{"formula": "C16 Ta8 Ti1 Tm7", "sg": "P-1", "xc": "DFT (PBEsol)", "mean atomic volume [Å³/atom]": 12}
{"formula": "Mg1 Ni1 Sc1", "sg": "Cmcm", "xc": "r2SCAN meta-GGA", "magnetic moment [Bohr magnetons per atom]": 0.0}